Compound  Symmetry  System  Method  Nearest-neighbor As-Zn distance (charge state +1) [angstrom]  Nearest-neighbor As-Se distance (charge state 0) [angstrom]  Nearest-neighbor As-Se distance (charge state -1) [angstrom]
ordered Mg0.125Zn0.875Se  F-43m, cubic  As(i) center, an ordered alloy  r2SCAN  2.30  2.31  2.35